Simulation summary

We ran r²SCAN on NaHoCr2O8 [I-4m2] and found that its atomic volume is 13 Å3/atom. When Ti5MnGa2 [I4/mmm] is calculated with r²SCAN, the gallium 4p occupation number per atom is 2.6 and the occupied Ga 4p band center relative to the Fermi level is -2.78 eV. When Cl6Cs4Sr [R-3c] is calculated with r2SCAN+rVV10, the average Cs Bader charge is 0.86 e, the average Sr Bader charge is 1.60 e and the average Cl Bader charge is -0.84 e. We ran r²SCAN on CuS3Se4Y8 [R-3m] and found that its shear modulus of elasticity is 43.8 GPa, its modulus of elasticity in tension is 111 GPa, its transverse contraction ratio is 0.27, its ρ is 5.38 g/cm³, its B is 80.5 GPa and its AU is 1.3. When C5H8NO4Tl [P21] is calculated with r2SCAN+rVV10, the ratio of bulk to shear moduli (K/G) is 2.34, the longitudinal elastic wave velocity (vl) is 3.23 km/s, the shear wave velocity is 1.68 km/s, the mean sound speed is 1.88 km/s, the Debye temp. is 264 K and the κ_min is 0.82 W/(m K). When GeO5SrTi [C2/c] is calculated with r²SCAN, the elastic stiffness constant C46 is 26.4 GPa. When ZrTi2Pd4P4 [Pm] is calculated with r²SCAN, the interband part of Im ε(ω) at a photon energy of 3 eV is 14 and the interband part of Im ε(ω) at a photon energy of 5 eV is 7.4. When BaBr8K6 [Fm-3m] is calculated with r2SCAN+rVV10, the shear modulus of elasticity is 7.5 GPa, the modulus of elasticity in tension is 19.1 GPa, the transverse contraction ratio is 0.27, the ρ is 2.96 g/cm³, the B is 13.7 GPa and the AU is 1.7.